Simulation summary

Compound & Space group & Case & Method & Result \\
\hline
clinopyroxene-type lithium metavanadate & - & - & r²SCAN+rVV10 & volume 11.4 Å³ per atom \\
Mo$_3$W$_8$Te$_6$S$_{16}$ & P321 & - & HSE06+D3 & calculated least direct gap 1.21 eV; calculated band gap with spin-orbit coupling 1.15 eV; density 7.93 g/cm³; energy above competing phases 33 meV/atom \\
BaCeAs2 & R-3m & temperature: 600, bands: hse06, carriers: holes, doping: 19 & perturbation theory (r²SCAN) & electronic permittivity, as AMSET was given it 14.0 \\
MgGa2Ge2As2 & R-3m & - & r²SCAN+rVV10 & shear modulus 42 GPa; Young's modulus 106 GPa \\